Sr2RbCsCl6 (space group Cmmm); PBEsol (remark: doubtful: the cell and its end members may not have kept one structure); energy of mixing from CsSrCl3 and RbSrCl3 in the P4/mbm structure: 1.285 meV/atom